Ru [P63/mmc], in biaxial tension in (0001), equal strains in the plane, free along its normal / RPBE / mean in-plane true stress (at 0.8% biaxial strain): 4.71 GPa / mean in-plane true stress (at 2% biaxial strain): 11.0 GPa / mean in-plane true stress (at 4% biaxial strain): 19.4 GPa / mean in-plane true stress (at 6% biaxial strain): 25.4 GPa / mean in-plane true stress (at 8% biaxial strain): 29.4 GPa / mean in-plane true stress (at 10% biaxial strain): 31.7 GPa
LiNbO3 [R3c], LiNbO3-type, equibiaxial tensile strain in the (0001) plane, relaxed along the plane normal / r2SCAN (remark: past the first instability in r2SCAN) / mean in-plane true stress (at 6% biaxial strain): 9.93 GPa / mean in-plane true stress (at 8% biaxial strain): 11.4 GPa / mean in-plane true stress (at 8.5% biaxial strain): 11.7 GPa / mean in-plane true stress (at 9% biaxial strain): 11.7 GPa / mean in-plane true stress (at 10% biaxial strain): 11.9 GPa / mean in-plane true stress (at 12% biaxial strain): 11.6 GPa
Si [Fd-3m], isotropic in-plane tensile strain, (100) orientation, out-of-plane lattice spacing optimized / RPBE / mean in-plane true stress (at 12% biaxial strain): 13.1 GPa / mean in-plane true stress (at 14% biaxial strain): 14.1 GPa / mean in-plane true stress (at 16% biaxial strain): 14.5 GPa / mean in-plane true stress (at 18% biaxial strain): 14.5 GPa
InP [F-43m], isotropic in-plane tensile strain, (111) orientation, out-of-plane lattice spacing optimized / PBEsol / mean in-plane true stress (at 24% biaxial strain): 11.6 GPa / mean in-plane true stress (at 26% biaxial strain): 11.4 GPa
Mo [Im-3m], in biaxial tension in (111), equal strains in the plane, free along its normal / r2SCAN / mean in-plane true stress (at 0.8% biaxial strain): 3.19 GPa / mean in-plane true stress (at 2% biaxial strain): 7.96 GPa / mean in-plane true stress (at 4% biaxial strain): 15.4 GPa
Ge [Fd-3m], in biaxial tension in (100), equal strains in the plane, free along its normal / r2SCAN / mean in-plane true stress (at 0.8% biaxial strain): 1.06 GPa / mean in-plane true stress (at 2% biaxial strain): 2.54 GPa / mean in-plane true stress (at 4% biaxial strain): 4.70 GPa / mean in-plane true stress (at 6% biaxial strain): 6.43 GPa / mean in-plane true stress (at 8% biaxial strain): 7.86 GPa / mean in-plane true stress (at 10% biaxial strain): 8.99 GPa
CoSi2 [Fm-3m], fluorite structure, equibiaxial tensile strain in the (111) plane, relaxed along the plane normal / r2SCAN (remark: past the first instability in r2SCAN) / mean in-plane true stress (at 6% biaxial strain): 19.2 GPa / mean in-plane true stress (at 8% biaxial strain): 23.6 GPa / mean in-plane true stress (at 10% biaxial strain): 26.8 GPa / mean in-plane true stress (at 12% biaxial strain): 29.5 GPa / mean in-plane true stress (at 14% biaxial strain): 31.6 GPa / mean in-plane true stress (at 16% biaxial strain): 32.8 GPa
SiO2 [P3121], alpha-quartz lattice, isotropic in-plane tensile strain on (10-10), stress-free in the perpendicular direction / r2SCAN / mean in-plane true stress (at 0.8% biaxial strain): 0.83 GPa / mean in-plane true stress (at 2% biaxial strain): 2.03 GPa / mean in-plane true stress (at 4% biaxial strain): 4.23 GPa / mean in-plane true stress (at 4.5% biaxial strain): 4.81 GPa / mean in-plane true stress (at 5% biaxial strain): 5.42 GPa / mean in-plane true stress (at 6% biaxial strain): 7.21 GPa
Rh [Fm-3m], isotropic in-plane tensile strain, (111) orientation, out-of-plane lattice spacing optimized / PBEsol / mean in-plane true stress (at 0.8% biaxial strain): 4.98 GPa / mean in-plane true stress (at 2% biaxial strain): 11.5 GPa / mean in-plane true stress (at 4% biaxial strain): 20.3 GPa / mean in-plane true stress (at 6% biaxial strain): 26.8 GPa / mean in-plane true stress (at 8% biaxial strain): 31.3 GPa
AlN [P63mc], wurtzite-type, equal biaxial tensile strain parallel to (10-10), out-of-plane lattice parameter optimized / RPBE / mean in-plane true stress (at 12% biaxial strain): 31.8 GPa / mean in-plane true stress (at 14% biaxial strain): 34.0 GPa / mean in-plane true stress (at 16% biaxial strain): 34.9 GPa / mean in-plane true stress (at 18% biaxial strain): 34.6 GPa / mean in-plane true stress (at 20% biaxial strain): 31.4 GPa
Al [Fm-3m], in biaxial tension in (110), equal strains in the plane, free along its normal / r2SCAN (remark: past the first instability in r2SCAN) / mean in-plane true stress (at 14% biaxial strain): 12.2 GPa / mean in-plane true stress (at 16% biaxial strain): 12.5 GPa / mean in-plane true stress (at 18% biaxial strain): 12.6 GPa / mean in-plane true stress (at 20% biaxial strain): 12.6 GPa / mean in-plane true stress (at 22% biaxial strain): 12.4 GPa